When ordered Cs0.5Na0.5Sn0.25Si2.75As2.5P0.5 [P1] is calculated with r²SCAN, the average volume per atom is 27.9 A^3/atom.